DFT results

| Crystal | Symmetry | Case | Functional | Relative enthalpy (rocksalt structure taken as zero) [meV per atom] |
|---|---|---|---|---|
| InSb | P6_3/mmc, no. 194 | at p = 1 GPa | MACE-MPA-0 (machine-learned potential) | 24.55 |